Simulation summary

formula	space group	system	theory	remark	result
3C-SiC	-	Be_Si defect, 3C polytype, charge -1, spin 1/2, about C3v symmetry, nucleus: Be with 3 C at 1.82 to 1.83 Å, part of the defect, 2.3 Å from the atom with the most spin	HSE06	-	⁹Be hyperfine tensor principal value of least absolute size -0.16 MHz; intermediate-magnitude principal ⁹Be hyperfine value 4.10 MHz; largest-magnitude principal ⁹Be hyperfine value 4.10 MHz
bixbyite Y2O3	-	Hf_Y-H_i associate, charge 0, on the Y site with 6 O at 2.28 Å, atom: Y with 6 O at 2.23 to 2.43 Å and 1 H at 2.28 Å, 2.3 Å from the defect	r²SCAN ΔSCF	such values missed their lab check, which had only other elements	Y 3d core-level shift relative to the same site in the perfect crystal 0.05 eV; Y 3d core-level binding energy shift relative to the average over Y sites in the perfect crystal 0.02 eV; initial-state Y 3d binding-energy shift with respect to the corresponding site in the pristine crystal 0.12 eV; final-state term of the Y 3d CLS (referenced to the equivalent site in the defect-free bulk) -0.07 eV
Eu-substituted polar orthorhombic ZrO2 with Eu on 6.25% of cation sites and 1.56% of the O sites vacant to compensate it	-	stress-free, one quasi-random Zr30Eu2O63 cell, single domain, axis 1 the long one and 3 along the polarization as counted from fluorite	r²SCAN+rVV10	not checked against measurements	stiffness matrix element C44 74 GPa; stiffness matrix element C55 75 GPa; stiffness matrix element C66 109 GPa
reaction SiH3N(CH3)2* → SiH2N(CH3)2* + H* on Ni/Si-terminated NiSi(111) precovered with 1.9 (Cp) per nm²	-	1.54 nm² cell	r²SCAN+rVV10//rev-vdW-DF2	the same calculation in rev-vdW-DF2 missed its lab check on clean surfaces' barriers; the saddle has no imaginary mode on a rigid slab; any barrier to entering the layer is left out; the saddle is mainly another motion than the bond's breaking	apparent activation energy relative to the gas-phase reactant -0.77 eV
reaction IrCp(CO)2* → Ir(CO)2* + (Cp)* on Ir(111) precovered with 1.2 (Cp) per nm²	-	1.61 nm² cell	r²SCAN+rVV10//rev-vdW-DF2	the same calculation in rev-vdW-DF2 missed its lab check on clean surfaces' barriers; an adsorbate's ring lies on the surface, and has nearly left its metal	transition-state energy relative to the adsorbed reactant 0.52 eV
amorphous phase of In-Ga-Zn-O with 2:3:1 cation stoichiometry	-	O atom (bonded to 2 In and 2 Ga at 1.89 to 2.40 Å), defect-free, quenched sample 6	r²SCAN with semicore states	such values missed their lab check; a learned potential made the glass	C_Q (e²qQ/h) of ¹⁷O 4.20 MHz
short-circuited Ru(0001)/ZrO2(111)/Ru(0001) capacitor with a polar Pca2_1 film	-	6 cation planes thick, hcp Ru strained to fit the film, abrupt single-domain model, polarization counted from cubic fluorite, polarized from bottom to top, with one O vacancy just under cation plane 2 from the bottom (by its place in the cubic fluorite), on a site that is fourfold in the bulk, one per 46 Å², neutral cell, planes counted from the interface that the polarization points away from	r²SCAN+rVV10	not checked against measurements; the defect may be spread over several sites	Fermi-level-referenced band shift from the defect at cation plane 1 -0.04 eV; Fermi-level-referenced band shift from the defect at cation plane 2 -0.02 eV; Fermi-level-referenced band shift from the defect at cation plane 3 0.00 eV; Fermi-level-referenced band shift from the defect at cation plane 4 0.15 eV; Fermi-level-referenced band shift from the defect at cation plane 5 0.10 eV; Fermi-level-referenced band shift from the defect at cation plane 6 0.02 eV
gas-phase ligand exchange MnCp2 + AlCl3 → MnCpCl + AlCpCl2	-	-	collision-limit rate theory on r²SCAN-D4//ωB97X-D3(BJ)	not checked against measurements; no saddle was found, and the real rate may be far lower; a ground state's spin is unsure; one step's saddle wasn't found in DFT; the pair may be trapped as a complex	upper limit to log₁₀ k at 100 °C (high-pressure limit, k in cm³ molecule⁻¹ s⁻¹) -9.7; upper limit to log₁₀ k at 200 °C (high-pressure limit, k in cm³ molecule⁻¹ s⁻¹) -9.6; upper limit to log₁₀ k at 300 °C (high-pressure limit, k in cm³ molecule⁻¹ s⁻¹) -9.6; upper limit to log₁₀ k at 400 °C (high-pressure limit, k in cm³ molecule⁻¹ s⁻¹) -9.5
ordered Ga0.25Al0.75P	#215	B_P defect, an ordered alloy, in the growth that favours it most, with chemical potentials relative to the elements of -0.2 eV for B and -1.05 eV for P	r²SCAN with HSE06 band edges	not checked against measurements	ΔE_f(q = +1) with the Fermi energy at the VBM 3.28 eV; ΔE_f(q = 0) with the Fermi energy at the VBM 3.35 eV; ΔE_f(q = -2) with the Fermi energy at the VBM 5.29 eV
ordered Hf0.5Zr0.5O2	#7	Mg_Hf-H_i associate, polar orthorhombic phase, Hf and Zr in alternate (001) planes, charge 0, spin 1/2, about C1 symmetry, nucleus: H with 1 O at 0.98 Å, 1 Mg at 2.14 Å and 1 Zr at 2.54 Å, part of the defect, 2.98 Å from the atom with the most spin	HSE06	this charge is never the stable one	isotropic hyperfine constant a of the ¹H nucleus -0.25 MHz; electron–nuclear dipolar coupling A_dip of ¹H (A∥ = A_iso + 2A_dip) 2.35 MHz; Voronoi spin population of the atom 0.000 electrons
diffusion of the pair of substitutional Ta and a vacancy on Ni sites along the Σ5 (310)[001] symmetric tilt grain boundary in CsCl-type NiAl	-	-	r2SCAN	not checked against measurements; a lower path may exist	energy barrier to migration along [001] 2.20 eV; energy barrier to migration along [1-30] 4.94 eV; lowest activation energy for migration along the boundary minus that in the bulk -0.57 eV; migration barrier in the easiest direction minus the bulk's, plus the segregation energy -2.86 eV
bare (0001)-oriented β-Si3N4 surface	-	surface N atom (bonded to 2 Si, and to Al of the adsorbate; 0.3 Å below the adsorbate-free surface's top heavy atom) beside intact adsorbed AlMe2(OiPr), coverage 0.67 per nm²	r²SCAN+rVV10	the surface is metastable, as it has a lower form; at best metastable, as a reacted form is lower	minimum N–Si bond length 1.69 angstrom; max. N-Si bond distance 1.71 angstrom; N–Al bond length to the adsorbate 1.80 angstrom
Mg on Al sites at the (211) twin boundary in θ-CuAl2	-	substituting for Al 1.1 Å from the boundary plane, one solute atom per 0.74 nm²	r2SCAN	not checked against measurements	energy of the segregated solute minus that of the solute on a substitutional site in bulk CuAl2 -0.30 eV
hydroxylated α-cristobalite SiO2(101) (single silanols, 4.9 OH/nm²)	-	band of the C-C stretch of CH bonded to two C and Hf (mixed with the bend of CH bonded to two C and Hf; the higher in wavenumber of 2 such; 4 modes per cell) at the reacting site before the step O-Hf(C5H5)2Cl* + H2O → O-Hf(C5H5)2(OH)* + HCl (earlier: HfCp2Cl2 binds at O-H and loses Cl as HCl), 1.6 nm² cell	PBEsol	not checked against measurements; rough, from few k-points	IR intensity per cell summed over both in-plane directions 4.3 km/mol
wurtzite ZnO	P63mc	Ag on Zn's site next to interstitial Zn, in its lowest form at each charge	DD-r²SCAN	not checked against measurements	minimum principal component of the elastic dipole tensor, charge state +1, Fermi level at the valence band maximum (positive for expansion) 17.2 eV; intermediate principal double-force moment of the defect (elastic dipole, positive = expansive), charge +1, Fermi level at the top of the valence band 17.7 eV; highest elastic dipole principal value for the defect with charge +1, Fermi level at the top of the valence band (expansion positive) 19.1 eV
amorphous Al2O3/amorphous InGaZnO4 heterostructure	-	model's 10 O atoms bonded to four Al in the amorphous Al2O3 in a stack	PBEsol on HSE06 geometries	atoms' shifts narrowly missed their lab check; one small model of the interface	mean initial-state ΔBE(O 1s) relative to the a-Al2O3 interior average 0.25 eV; lowest initial-state contribution to the oxygen 1s chemical shift from the mean peak position inside the amorphous Al2O3 -0.13 eV; maximum initial-state O 1s XPS chemical shift, measured from the mean peak position inside the amorphous Al2O3 1.08 eV
H_i in a-InGaZnO4 (quench rate 270 K/ps)	-	168-atom sample no. 8	HISS + transition-state theory with r²SCAN prefactors	a learned potential made the glass; the activation energy is too high, to judge by measurements	common logarithm of the defect's diffusion coefficient in cm² s⁻¹, charge state +1, 100 °C -15.5; common logarithm of the defect's diffusion coefficient in cm² s⁻¹, charge state +1, 200 °C -12.6; common logarithm of the defect's diffusion coefficient in cm² s⁻¹, charge state +1, 300 °C -10.8; common logarithm of the defect's diffusion coefficient in cm² s⁻¹, charge state +1, 400 °C -9.6
shorted Hf0.5Zr0.5O2-based FeCAP (Pca21 phase, (111) orientation) with Pt(111) electrodes	-	6 cation planes thick, ordered alloy, fcc Pt strained to fit the film, abrupt single-domain model, polarization counted from cubic fluorite, with Nb in place of all the outermost cations and 1/2 O added for each outermost cation at its top interface, polarized toward the top interface	LDA on r²SCAN+rVV10 geometries	the same calculation in HSE06 missed its lab check; an electrode reconstructed; rough, as the potential in the film isn't linear; the film became distorted at an interface	n-type Schottky barrier with polarisation pointing away from the interface 2.12 eV; n-type SBH (polarization into the interface) 1.65 eV; Φ_p (P pointing away from the interface) 1.89 eV; Φ_p (P pointing toward the interface) 2.37 eV
baddeleyite-type HfO2	-	F_O-Sc_Hf associate, charge +1, spin 1/2, on the O site with 3 Hf at a mean 2.08 Å, about C1 symmetry, nucleus: Hf with 7 O at 2.04 to 2.23 Å, 2.23 Å from the atom with the most spin	r²SCAN on HSE06 geometries	the isotropic part lacks core polarization	isotropic hyperfine coupling constant of ¹⁷⁷Hf -14.0 MHz; ¹⁷⁷Hf dipolar HFC A_dip (A∥ = A_iso + 2A_dip) -0.54 MHz
zincblende GaAs	#216	Si_As-Va_Ga associate, net spin 1 μB at charge -1 and 0 μB at charge -2	HISS	one charge is never the lowest (negative U); this method missed its lab check	ε(2-/1-) − E_v 0.62 eV; E_c − ε(2-/1-) 1.10 eV
unimolecular decomposition of AlH2(NiPr2)(g) to AlH(NiPr2)(g) and H(g)	-	-	CCSD(T)//ωB97X-D3(BJ)	not checked against measurements	bond strength (BDE, 0 K) 3.64 eV
perovskite SrTiO3	-	(110) film at 0% biaxial strain, space group R3c, pseudocubic axes a ≤ b	PBEsol	the same calculation in r2SCAN+rVV10 missed its lab check; functionals disagree on how polar it is; the cell is polar, so this may be a frozen ferroelectric's response; its symmetry isn't settled; r2SCAN+rVV10 missed a lab check of how strain shifts anatase's soft mode; omits the quantum motion that keeps real SrTiO3 non-polar	soft phonon frequency for polarization along b 27 cm^-1; Δε_soft/ε_ion along a 0.30; fraction of the b-axis ionic permittivity due to the soft mode 0.30
AlN(10-10) with OH and H coadsorbed one per site on all first-layer Al and N atoms respectively	-	band of the rock of CH3 bonded to Si (mixed with the bend of OH bonded to Al; the higher in wavenumber of 2 such; 4 modes per cell) at the reacting site after the step O-H* + SiMe3(NMe2) → O-SiMe3* + HNMe2, 0.9 nm² cell	PBEsol	not checked against measurements; the product may have lower forms; rough, from few k-points	IR intensity per cell summed over both in-plane directions 500 km/mol
amorphous ZnSnO3	-	reaction Zn-O + NH3 → Zn-NH2 + H-O of one molecule with one Zn-O bond, at one 2.09 Å bond picked as typical, with the attacked Zn bonded to 4 O, and the leaving O to 2 Sn and 1 Zn at angles of 95° and 140° to the bond, at the transition state	r²SCAN+rVV10	a learned potential made the glass; other bonds change too	q_Bader(attacked Zn) 1.30 e; Bader charge of the leaving oxygen -1.29 e; QTAIM charge of the molecule's N atom -1.42 e; Bader charge of the transferred hydrogen 0.56 e